A Ga atom (bonded to 4 O; 2.34 Å from the defect) at interstitial H (charge +1; as a hydroxyl; nearest metals Ga at 2.3 Å, Zn at 2.6 Å, Zn at 2.6 Å, Ga at 3.1 Å and Zn at 3.1 Å) in a-GaZnO (Ga:Zn = 2:1) was studied in r²SCAN (remark: not checked against measurements; a learned potential made the glass; without the cell's charged background, about 0.2 eV higher per unit of positive charge; with the core hole its sign may differ), where its initial-state Ga 1s binding-energy shift (relative to its element's mean in the defect-free film) equals 0.17 eV and its initial-state Ga 1s binding-energy shift (relative to the same atom without the defect) equals 0.60 eV.
Within rev-vdW-DF2, the band of the umbrella of CH3 bonded to O (one mode per cell) at the reacting site before the step OMe* → H2C=O* + H* (earlier: OMe is adsorbed alone) on clean Ru(0001) (1.0 nm² cell) (remark: such values missed their lab check in r2SCAN+rVV10) is found to have a harmonic wavenumber of 1396 cm-1.
Within r²SCAN, an O atom (bonded to 3 Ga; 1.71 Å from the defect) at interstitial H (charge +1; as a hydroxyl; nearest metals Ga at 2.2 Å, Ga at 2.5 Å, In at 2.6 Å, Ga at 2.8 Å and Ga at 3.0 Å) in a-InGaO (In:Ga = 1:5) (remark: such values missed their lab check; a learned potential made the glass) is found to have a quadrupole coupling C_Q of ¹⁷O of 4.49 MHz and a field-gradient asymmetry η of 0.37.
polar orthorhombic (Pca21) ZrO2 with Sc on 3.12% of the cation sites and V on 3.12% of the cation sites (stress-free, one quasi-random Zr30ScVO64 cell, uniform polarization reversal through the tetragonal structure) was studied in GGA-PBEsol (remark: not checked against measurements; probably an upper bound), where its switching barrier equals 27.2 meV per formula unit.
Within LAK on r2SCAN geometries, rutile GeO2 (P42/mnm) doped with W on 6.25% of the Ge sites (2.2×10²¹ cm⁻³) (periodic array of neutral dopants, at the undoped r2SCAN lattice, site symmetry mmm, no spin-orbit coupling) (remark: not checked against measurements; another form is close in energy, and other methods may prefer it) is found to have a magnetic moment per dopant of 2 μB, a magnetic moment on W of 1.54 μB and a magnetic moment on W's neighbors of 0.05 μB.
Within ωB97M-V/SMD//B3LYP-D4, the aqueous cleavage of the Ge-Si bond of GeH2(SiH3)-SiH3 (a cluster model of SiGe) by OH⁻ (2 further explicit waters, etchant at 1 mol/L, direct path with no adduct) (remark: this method missed its lab check) is found to have a Gibbs energy of the reactant complex relative to the separated reactants (25 °C) of 27.9 kJ/mol, a Gibbs energy of the first transition state relative to the separated reactants (Ge-O forms and Ge-Si breaks, 25 °C) of 100.7 kJ/mol, a Gibbs energy of the intermediate relative to the separated reactants (with the bond broken and a new group on the center, 25 °C) of 93.4 kJ/mol, a Gibbs energy of the second transition state relative to the separated reactants (H transfer, 25 °C) of 104.1 kJ/mol and a Gibbs energy of the product complex relative to the separated reactants (25 °C) of 26.3 kJ/mol.
A Cl atom (bonded to In; one of 3 alike) of intact adsorbed InCl3 on (0001)-oriented crystalline SiO2 (α-quartz) with 9.7 geminal surface hydroxyls per nm² (coverage 0.70 per nm²) was studied in r2SCAN ΔSCF on r2SCAN+rVV10 geometries (remark: not checked against measurements), where its core-level Cl 2p3/2 binding-energy shift (relative to Cl bonded to In in gaseous InCl3) equals -1.38 eV, its initial-state part of the Cl 2p3/2 shift (relative to Cl bonded to In in gaseous InCl3) equals -0.69 eV and its final-state (screening) part of the Cl 2p3/2 shift (relative to Cl bonded to In in gaseous InCl3) equals -0.69 eV.
The point defect Ir_Al in α-Al2O3 (R-3c) (charge -3, spin 1/2, about C1 symmetry, nucleus: Al with 3 O at 1.79 to 1.81 Å, 2.34 Å from the atom with the most spin) was studied in HSE (remark: this charge is never the stable one), where its net spin on the atom (in its Voronoi cell) equals -0.006 electrons, its net s spin on the atom (in its PAW sphere) equals -0.001 electrons, its net p spin on the atom (in its PAW sphere) equals -0.002 electrons and its net d spin on the atom (in its PAW sphere) equals -0.001 electrons.